At the rev-vdW-DF2 level, TaHfTe4 (space group P2/m) shows a ρ of 8.578 g/cm^3, a mean nearest-neighbour (NN) spacing of 2.827 angstrom, a lattice parameter along the a axis of 6.575 angstrom, a b-axis length of 3.795 angstrom, a c of 6.749 angstrom and a β (conventional cell) of 90.12 degrees.
According to GGA-PBEsol, ZnMgO2 (space group C2/m) has a theoretical band gap Eg of 1.98 eV. When Mg0.5Zn0.5O (alloy) is measured, the band gap is 4.5 eV (film).
According to PET-OMat-S (machine-learned potential), Si3CGe2 (space group P3m1) has an atomic volume of 17.7 Å^3/atom.
According to DFT-LDA, InZnAu2 (space group P-6m2) (P = 0.5 GPa) has an average DOS within approximately ±0.4 eV of the Fermi level of 0.333 states/eV per atom.